Relaxed structures from a DFT study of HCO adsorbed on Ru(10-15) precovered with 1.2 dmbd per nm²

They can include metastable forms and reference structures, such as a clean host or a free molecule. Learned potentials proposed many of the starting structures, and made any amorphous part.

A slab (C13H21ORu100), relaxed in rev-vdW-DF2 with the first 50 atoms held:
135
Lattice="14.2115 0 0 -6.4626 11.9131 0 0 0 25" pbc="T T F"
Ru 7.378 0.919 6
Ru 6.086 3.301 6
Ru 4.793 5.684 6
Ru 3.501 8.067 6
Ru 2.208 10.449 6
Ru 0.273 0.148 6.134
Ru -1.02 2.53 6.134
Ru -2.312 4.913 6.134
Ru -3.605 7.296 6.134
Ru -4.897 9.678 6.134
Ru 4.793 1.058 6.803
Ru 3.501 3.441 6.803
Ru 2.208 5.824 6.803
Ru 0.916 8.206 6.803
Ru -0.377 10.589 6.803
Ru 11.899 0.287 6.937
Ru 10.607 2.67 6.937
Ru 9.314 5.053 6.937
Ru 8.022 7.435 6.937
Ru 6.729 9.818 6.937
Ru 2.208 1.198 7.607
Ru 0.916 3.581 7.607
Ru -0.377 5.963 7.607
Ru -1.669 8.346 7.607
Ru -2.962 10.729 7.607
Ru 9.314 0.427 7.741
Ru 8.022 2.81 7.741
Ru 6.729 5.192 7.741
Ru 5.437 7.575 7.741
Ru 4.144 9.957 7.741
Ru -0.377 1.338 8.411
Ru -1.669 3.72 8.411
Ru -2.962 6.103 8.411
Ru -4.254 8.485 8.411
Ru -5.547 10.868 8.411
Ru 6.729 0.567 8.544
Ru 5.437 2.949 8.544
Ru 4.144 5.332 8.544
Ru 2.852 7.714 8.544
Ru 1.559 10.097 8.544
Ru 11.25 1.477 9.214
Ru 9.957 3.86 9.214
Ru 8.665 6.242 9.214
Ru 7.372 8.625 9.214
Ru 6.08 11.008 9.214
Ru 4.144 0.706 9.348
Ru 2.852 3.089 9.348
Ru 1.559 5.471 9.348
Ru 0.267 7.854 9.348
Ru -1.026 10.237 9.348
Ru 8.663 1.624 9.994
Ru 7.375 4 10.012
Ru 6.086 6.387 10.01
Ru 4.794 8.768 10.014
Ru 3.493 11.152 10.027
Ru 1.567 0.85 10.121
Ru 0.275 3.227 10.119
Ru -1.022 5.611 10.112
Ru -2.31 7.994 10.115
Ru -3.601 10.381 10.118
Ru 6.078 1.757 10.806
Ru 4.78 4.146 10.793
Ru 3.485 6.519 10.795
Ru 2.199 8.906 10.775
Ru 0.915 11.293 10.784
Ru 8.011 10.516 10.936
Ru 13.176 0.99 10.958
Ru 11.889 3.371 10.95
Ru 10.597 5.735 10.953
Ru 9.304 8.117 10.951
Ru 0.879 6.637 11.615
Ru -0.397 9.036 11.615
Ru -1.674 11.408 11.646
Ru 3.479 1.883 11.656
Ru 2.178 4.271 11.653
Ru 8 5.885 11.723
Ru 6.698 8.27 11.719
Ru 5.409 10.65 11.721
Ru 10.618 1.087 11.765
Ru 9.283 3.546 11.769
Ru 0.88 2.012 12.35
Ru -0.401 4.411 12.33
Ru -1.704 6.781 12.334
Ru -2.961 9.174 12.321
Ru -4.285 11.554 12.328
Ru 7.97 1.256 12.528
Ru 6.63 3.649 12.479
Ru 5.374 6.009 12.474
Ru 4.107 8.398 12.459
Ru 2.795 10.735 12.473
Ru 12.584 2.213 13.139
Ru 11.296 4.601 13.141
Ru 10.038 6.988 13.128
Ru 8.749 9.336 13.144
Ru 7.452 11.747 13.144
Ru 5.458 1.447 13.235
Ru 4.175 3.816 13.231
C 9.82 2.243 13.302
Ru 2.899 6.181 13.265
Ru 1.555 8.55 13.29
Ru 0.251 10.936 13.294
H 8.965 1.786 14.025
O 10.762 2.759 14.157
H 5.987 8.684 14.79
H 6.957 7.249 15.138
H -0.744 7.819 15.09
C 9.353 8.356 15.064
H 5.931 10.791 15.147
C 1.954 7.417 15.157
C 8.098 9.083 15.151
C 8.11 10.544 15.242
C 6.891 11.316 15.166
H 9.27 7.27 15.288
H -1.543 9.377 15.322
C 0.612 9.546 15.326
H 3.277 10.557 15.329
H 1.083 6.801 15.399
C 6.825 8.31 15.395
C 1.9 8.858 15.368
H -3.937 10.901 15.432
C 0.528 10.99 15.424
H 2.911 6.948 15.467
H -3.946 8.799 15.468
C -0.667 8.781 15.617
H 4.031 8.98 15.635
H 13.331 0.337 15.739
H 1.51 0.415 15.684
H 1.42 11.554 15.704
C 3.137 9.586 15.833
C -4.895 11.244 15.847
H -0.387 11.383 15.883
H 6.545 8.384 16.463
H -0.73 8.586 16.703
H 3.081 9.775 16.921
H -4.882 11.057 16.937

A slab (C13H21ORu100), relaxed in rev-vdW-DF2 with the first 50 atoms held:
135
Lattice="14.2115 0 0 -6.4626 11.9131 0 0 0 25" pbc="T T F"
Ru 7.378 0.919 6
Ru 6.086 3.301 6
Ru 4.793 5.684 6
Ru 3.501 8.067 6
Ru 2.208 10.449 6
Ru 0.273 0.148 6.134
Ru -1.02 2.53 6.134
Ru -2.312 4.913 6.134
Ru -3.605 7.296 6.134
Ru -4.897 9.678 6.134
Ru 4.793 1.058 6.803
Ru 3.501 3.441 6.803
Ru 2.208 5.824 6.803
Ru 0.916 8.206 6.803
Ru -0.377 10.589 6.803
Ru 11.899 0.287 6.937
Ru 10.607 2.67 6.937
Ru 9.314 5.053 6.937
Ru 8.022 7.435 6.937
Ru 6.729 9.818 6.937
Ru 2.208 1.198 7.607
Ru 0.916 3.581 7.607
Ru -0.377 5.963 7.607
Ru -1.669 8.346 7.607
Ru -2.962 10.729 7.607
Ru 9.314 0.427 7.741
Ru 8.022 2.81 7.741
Ru 6.729 5.192 7.741
Ru 5.437 7.575 7.741
Ru 4.144 9.957 7.741
Ru -0.377 1.338 8.411
Ru -1.669 3.72 8.411
Ru -2.962 6.103 8.411
Ru -4.254 8.485 8.411
Ru -5.547 10.868 8.411
Ru 6.729 0.567 8.544
Ru 5.437 2.949 8.544
Ru 4.144 5.332 8.544
Ru 2.852 7.714 8.544
Ru 1.559 10.097 8.544
Ru 11.25 1.477 9.214
Ru 9.957 3.86 9.214
Ru 8.665 6.242 9.214
Ru 7.372 8.625 9.214
Ru 6.08 11.008 9.214
Ru 4.144 0.706 9.348
Ru 2.852 3.089 9.348
Ru 1.559 5.471 9.348
Ru 0.267 7.854 9.348
Ru -1.026 10.237 9.348
Ru 8.672 1.623 10.02
Ru 7.381 4.006 10.015
Ru 6.09 6.384 10.009
Ru 4.8 8.768 10.019
Ru 3.499 11.149 10.017
Ru 1.563 0.849 10.121
Ru 0.276 3.228 10.128
Ru -1.016 5.619 10.123
Ru -2.311 7.991 10.115
Ru -3.608 10.377 10.111
Ru 6.075 1.758 10.794
Ru 4.788 4.14 10.792
Ru 3.493 6.526 10.791
Ru 2.208 8.906 10.765
Ru 0.913 11.282 10.778
Ru 13.175 0.96 10.917
Ru 10.587 5.757 10.941
Ru 8.014 10.511 10.936
Ru 11.887 3.364 10.953
Ru 9.297 8.126 10.953
Ru -0.399 9.033 11.622
Ru -1.704 11.421 11.614
Ru 10.582 1.114 11.729
Ru 3.472 1.886 11.656
Ru 9.296 3.505 11.726
Ru 2.178 4.271 11.659
Ru 8.005 5.883 11.728
Ru 0.892 6.672 11.655
Ru 6.706 8.273 11.719
Ru 5.423 10.663 11.715
Ru 0.88 2.015 12.346
Ru -0.394 4.42 12.335
Ru -1.722 6.782 12.338
Ru -2.963 9.187 12.318
Ru -4.285 11.55 12.326
Ru 7.987 1.256 12.46
Ru 6.675 3.616 12.474
Ru 5.388 6.001 12.469
Ru 4.094 8.377 12.474
Ru 2.816 10.767 12.464
Ru 11.311 4.607 13.128
Ru 10.006 7.005 13.131
Ru 12.538 2.254 13.166
Ru 4.19 3.815 13.228
Ru 2.915 6.191 13.23
Ru 8.733 9.346 13.152
Ru 7.438 11.756 13.153
Ru 5.462 1.459 13.266
Ru 1.579 8.557 13.295
Ru 0.271 10.948 13.286
H 5.888 8.796 14.838
C 11.983 2.897 14.932
C 6.054 0.082 15.138
O 11.395 4.013 15.134
H 6.798 7.296 15.059
C 9.263 8.281 15.071
C 8.038 9.062 15.146
H -1.54 9.535 15.118
H 5.951 10.869 15.208
C 6.936 11.345 15.191
H 2.959 11.366 15.247
H 9.122 7.198 15.277
C 0.645 9.722 15.34
C 8.118 10.519 15.255
C 0.782 11.175 15.337
H 8.548 0.984 15.413
H 6.199 1.151 15.409
H -0.69 8.015 15.41
C 6.731 8.345 15.383
C 1.799 8.848 15.418
H -3.915 10.765 15.441
H -4.03 8.676 15.509
H -1.383 11.61 15.455
H 1.607 0.335 15.671
H 13.442 0.374 15.749
C -0.697 9.085 15.663
H 2.769 9.282 15.671
C 2.083 11.839 15.72
H 12.111 2.257 15.841
H 1.626 7.878 15.898
C -4.853 11.164 15.85
H 6.494 8.364 16.463
H -0.892 9.185 16.747
H 2.223 11.795 16.816
H -4.849 10.992 16.943

A slab (C13H21ORu100), relaxed in rev-vdW-DF2 with the first 50 atoms held:
135
Lattice="14.2115 0 0 -6.4626 11.9131 0 0 0 25" pbc="T T F"
Ru 7.378 0.919 6
Ru 6.086 3.301 6
Ru 4.793 5.684 6
Ru 3.501 8.067 6
Ru 2.208 10.449 6
Ru 0.273 0.148 6.134
Ru -1.02 2.53 6.134
Ru -2.312 4.913 6.134
Ru -3.605 7.296 6.134
Ru -4.897 9.678 6.134
Ru 4.793 1.058 6.803
Ru 3.501 3.441 6.803
Ru 2.208 5.824 6.803
Ru 0.916 8.206 6.803
Ru -0.377 10.589 6.803
Ru 11.899 0.287 6.937
Ru 10.607 2.67 6.937
Ru 9.314 5.053 6.937
Ru 8.022 7.435 6.937
Ru 6.729 9.818 6.937
Ru 2.208 1.198 7.607
Ru 0.916 3.581 7.607
Ru -0.377 5.963 7.607
Ru -1.669 8.346 7.607
Ru -2.962 10.729 7.607
Ru 9.314 0.427 7.741
Ru 8.022 2.81 7.741
Ru 6.729 5.192 7.741
Ru 5.437 7.575 7.741
Ru 4.144 9.957 7.741
Ru -0.377 1.338 8.411
Ru -1.669 3.72 8.411
Ru -2.962 6.103 8.411
Ru -4.254 8.485 8.411
Ru -5.547 10.868 8.411
Ru 6.729 0.567 8.544
Ru 5.437 2.949 8.544
Ru 4.144 5.332 8.544
Ru 2.852 7.714 8.544
Ru 1.559 10.097 8.544
Ru 11.25 1.477 9.214
Ru 9.957 3.86 9.214
Ru 8.665 6.242 9.214
Ru 7.372 8.625 9.214
Ru 6.08 11.008 9.214
Ru 4.144 0.706 9.348
Ru 2.852 3.089 9.348
Ru 1.559 5.471 9.348
Ru 0.267 7.854 9.348
Ru -1.026 10.237 9.348
Ru 8.664 1.618 9.994
Ru 7.371 3.996 10.029
Ru 6.081 6.394 10.015
Ru 4.797 8.771 10.011
Ru 3.495 11.147 10.009
Ru 1.564 0.853 10.117
Ru 0.276 3.236 10.119
Ru -1.015 5.619 10.119
Ru -2.315 7.997 10.117
Ru -3.609 10.378 10.119
Ru 6.072 1.768 10.797
Ru 4.785 4.148 10.761
Ru 3.496 6.52 10.794
Ru 2.203 8.9 10.794
Ru 0.902 11.285 10.811
Ru 10.608 5.731 10.944
Ru 9.3 8.115 10.917
Ru 8.004 10.506 10.947
Ru 13.17 0.999 10.952
Ru 11.895 3.368 10.951
Ru 3.481 1.884 11.624
Ru -1.7 11.403 11.615
Ru 2.197 4.258 11.653
Ru 7.994 5.875 11.707
Ru 0.884 6.648 11.657
Ru 6.711 8.257 11.733
Ru -0.4 9.05 11.652
Ru 5.415 10.649 11.737
Ru 10.624 1.083 11.755
Ru 9.282 3.548 11.763
Ru 0.873 2.024 12.342
Ru -0.402 4.417 12.333
Ru -1.681 6.802 12.325
Ru -3.011 9.174 12.33
Ru -4.301 11.559 12.326
Ru 7.991 1.252 12.511
Ru 6.627 3.654 12.48
Ru 5.377 6.01 12.477
Ru 4.094 8.398 12.472
Ru 2.789 10.727 12.479
Ru 12.591 2.218 13.138
Ru 8.713 9.367 13.135
Ru 7.422 11.749 13.091
Ru 11.318 4.606 13.153
Ru 2.896 6.216 13.229
Ru 10.015 6.951 13.154
Ru 1.599 8.567 13.233
Ru 5.431 1.403 13.304
C 9.825 2.234 13.28
Ru 4.136 3.796 13.301
Ru 0.31 10.922 13.274
H 8.976 1.711 13.988
O 10.744 2.728 14.156
H 7.584 6.203 14.837
H 3.177 0.57 15.041
C 10.266 5.874 15.094
H 6.721 7.717 15.115
C 5.878 0.25 15.159
C 8.871 7.959 15.179
H 2.321 2.091 15.3
C 4.475 2.33 15.331
H 7.154 3.391 15.342
H 9.397 5.244 15.298
C 10.178 7.309 15.262
H -2.723 9.059 15.267
C 8.727 9.392 15.286
C 5.783 1.686 15.389
C 4.346 3.771 15.438
H 11.22 5.429 15.428
C 7.612 7.143 15.406
H -1.438 11.524 15.411
H -1.899 7.511 15.517
H 0.387 11.72 15.462
C 3.216 1.522 15.59
H -4.637 9.989 15.635
C -2.819 8.07 15.742
H 7.761 9.747 15.664
H 7.891 1.853 15.843
H 5.214 4.355 15.754
C 6.976 2.458 15.904
H 3.405 4.132 15.87
H 7.535 6.901 16.483
H 3.15 1.3 16.672
H -2.877 8.219 16.837
H 6.814 2.729 16.962
